1. Ge4SeS3 in P-1, Zr on Ge's site, an ordered alloy, on the 2i site with 2 S + 1 Se neighbours at a mean 2.48 Å: DD-RSH-CAM d_min(Zr–S), q = +2 2.56 Å, displacement of Zr from the lattice site in charge state +2 0.45 Å, d_min(Zr–S), q = +1 2.59 Å, displacement of Zr from the lattice site in charge state +1 0.39 Å, d_min(Zr–S), q = 0 2.57 Å, displacement of Zr from the lattice site in charge state 0 0.45 Å